Computed values

compound; system; theory; remark; core-level C 1s binding energy (from the vacuum level of the adsorbate-free surface, calibrated to one measured line) [eV]
hydroxylated m-HfO2(-111) surface with terminal OH, bridging OH and H2O coverages of 2.3, 2.3 and 2.3 nm⁻²; "C atom (bonded to H, N and C; one of 2 alike) of intact adsorbed pyridine, surface coverage 0.76 nm⁻²"; HSE06 ΔSCF on r²SCAN+rVV10 geometries; its lab check passed, but had no case like this; 291.17
(101)-oriented α-cristobalite SiO2 with a single-silanol surface concentration of 4.9 × 10¹⁴ cm⁻²; "C atom (in C8H19HfN2O2; bonded to 2 H, N and C; one of 2 alike) of the adsorbed product of the step O-Hf(NEtMe)3* + AcOH → O-Hf(NEtMe)2(OAc)* + HNEtMe (earlier: Hf(NEtMe)4 binds at O-H and loses NEtMe as HNEtMe), surface coverage 0.61 nm⁻²"; r²SCAN ΔSCF on r²SCAN+rVV10 geometries; "its lab check passed, but had no case like this; the product may have lower forms"; 290.56
clean (100) surface of silicon with p(2×2) ordering of buckled dimers; "C atom (in C5H5Mg; bonded to H, 2 C and Mg; one of 5 alike) of the adsorbed product of the step MgCp2 → Mg(C5H5)* + C5H5*, surface coverage 0.85 nm⁻²"; r²SCAN ΔSCF on r²SCAN+rVV10 geometries; "its lab check passed, but had no case like this; the product may have lower forms"; 289.12
bare, unpassivated (0001) surface of the α polymorph of Al2O3; "C atom (bonded to 3 H and N; one of 6 alike) of intact adsorbed Al(NMe2)3, surface coverage 0.73 nm⁻²"; r²SCAN ΔSCF on r²SCAN+rVV10 geometries; "its lab check passed, but had no case like this; partly dissociated, with a bond stretched by over 18%"; 290.59
(0001) face of beta-Si3N4 bearing 6.0 NH2 and 6.0 NH species per square nanometre; "C atom (in C8H20N3W; bonded to 3 H and C; one of 6 alike) of the adsorbed product of the step N-W(NtBu)2(NMe2)* + NH3 → N-W(NtBu)2(NH2)* + HNMe2 (earlier: W(NtBu)2(NMe2)2 binds at N-H and loses NMe2 as HNMe2), surface coverage 0.67 nm⁻²"; HSE06 ΔSCF on r²SCAN+rVV10 geometries; "its lab check passed, but had no case like this; the product may have lower forms"; 288.97